Calculated properties

1. unmodified TiN (100) surface, ordered monolayer of the thiol C8H18S (R-SH → RS* + ½ H2, R = octyl), packing density 3.2 molecules/nm², 2 per supercell: rev-vdW-DF2 average number of bonds formed with the substrate 2 per molecule
2. aqueous Sn(OH)₃-OSn(OH)₃ + H₃PO₄ reaction (Sn–O cleavage, SnO₂ cluster model), 3 extra explicit H2O, [etchant] = 1 M, incoming ligand coordinates to the metal first: ωB97M-V/C-PCM//B3LYP-D4 (remark: this method missed its lab check; the vibrations don't confirm a saddle; includes the metal's uptake of water; the metal may hold too few waters; forms with a further bridge, which can be much lower, were left out) first transition-state free energy with respect to infinitely separated reactants (tin–oxygen bond formation and hydrogen transfer, 25 °C) -73.5 kJ mol⁻¹
3. Si (Fd-3m), Ni on Si's site at the perfect 60° dislocation, Burgers vector 1/2⟨110⟩, line along ⟨110⟩, glide plane (111), core structure: glide set, with a 5/7 ring and its core atoms paired along the line, one defect per 15.4 Å of line: HSE06 on r²SCAN geometries (remark: not checked against measurements) thermodynamically stable defect charge state at the core, midgap Fermi level 0.00 e, lowest-formation-energy charge state in the bulk crystal, EF at midgap -1 e, (+1/0) transition level above the bulk valence band maximum for the defect in bulk material 0.12 eV, (0/-1) transition level above the bulk valence band maximum for the defect in bulk material 0.57 eV, (-1/-2) transition level above the bulk valence band maximum for the defect in bulk material 1.09 eV
4. OsSi (Pm-3m), free-standing 0.42 nm thick (110) film, 2 atomic layers, 300 K, current along [001]: RPBE on rescaled r²SCAN geometries (remark: not checked against measurements) G_ball/W (ΔEF = -0.2 eV) 6.10 G₀/nm, G_ball/W (ΔEF = -0.1 eV) 5.81 G₀/nm, G_ball/W (ΔEF = +0.1 eV) 6.05 G₀/nm, G_ball/W (ΔEF = +0.2 eV) 6.06 G₀/nm